{"formula": "a regular Si-Si bond with added S near the interface of SiO2 on Si(001) (model 2)", "case": "1.9 Å into the Si from interface 1", "xc": "r2SCAN meta-GGA", "remark": "one site in one model; one charge is only metastable; the passivant doesn't stay bonded at the defect; the defect moves or rebonds away from this site; the same calculation in HSE06 missed its lab check", "Et − Ev (+2/0), Si [eV]": -0.64, "Et − Ev (+1/0), Si [eV]": -0.88}
{"formula": "Si4O5N2 on (001) silicon", "case": "Si dangling bond (backed by three Si, a model of the Pb1 centre) with B in place of the Si near the interface, Si side of interface 2, d = 1.1 Å", "xc": "r2SCAN meta-GGA", "remark": "one site in one model; one charge is only metastable; the same calculation in HSE06 missed its lab check", "Et − Ev (0/-1), Si [eV]": 0.82}
{"formula": "interstitial O near the interface of HfO2/SiO2 on Si(001)", "case": "0.6 Å into the Si from interface 1, the upper (001) face of Si against SiO2, bonded to 2 Si at charge 0, bonded to 2 Si at charge -2", "xc": "TASK", "remark": "one site in one model; a metastable level in HSE06; the same calculation in HSE06 missed its lab check", "Et − Ev (-1/-2), Si [eV]": 0.39}
{"formula": "Si2=N• dangling bond near the Si3N4/Si(001) interface", "case": "distance from interface 1 into the amorphous Si3N4: 4.4 Å", "xc": "TASK", "remark": "one site in one model; one charge is only metastable; the same calculation in HSE06 missed its lab check", "Et − Ev (+1/0), Si [eV]": -1.86}
{"formula": "O vacancy near an interface of the Hf0.5Zr0.5O2/SiO2/Si(001) stack", "case": "in a-SiO2, 2.2 Å from the Si(001)/SiO2 interface (top Si face, interface 1), site bonded to 2 Si", "xc": "HSE06 hybrid DFT", "remark": "one site in one model; one charge is only metastable; not converged with the cell's size; this method missed its lab check", "Et − Ev (+1/0), Si [eV]": -0.87, "trap depth below the Si conduction band, +1/0 transition [eV]": 2.00, "trap energy ET − EV for the +1/0 transition, with respect to the a-SiO2 valence band [eV]": 2.92, "separation between the amorphous SiO2 conduction-band edge and the +1/0 trap level, EC − Et [eV]": 4.55, "trap energy ET − EV for the +1/0 transition, with respect to the a-Hf0.5Zr0.5O2 valence band [eV]": 2.23, "separation between the amorphous Hf0.5Zr0.5O2 conduction-band edge and the +1/0 trap level, EC − Et [eV]": 3.08}
{"formula": "Si₂N dangling-bond center near the Si(001)–Si2N2O interface after H addition", "case": "distance from interface 1 into the amorphous Si2N2O: 0.4 Å", "xc": "r2SCAN meta-GGA", "remark": "one site in one model; one charge is only metastable; a lower structure may be missing; its depth differs with its charge; the same calculation in HSE06 missed its lab check", "Et − Ev (+2/+1), Si [eV]": -0.22, "Et − Ev (+2/0), Si [eV]": -0.44}
{"formula": "oxygen vacancy near the HfO2/Si(001) interface", "case": "d = 3.8 Å into a-HfO2 from interface #1, Si(001) (upper face)/HfO2, site CN = 4 (to Hf)", "xc": "TASK", "remark": "one site in one model; one charge is only metastable; the same calculation in HSE06 missed its lab check", "Et − Ev (+1/0), Si [eV]": 1.59}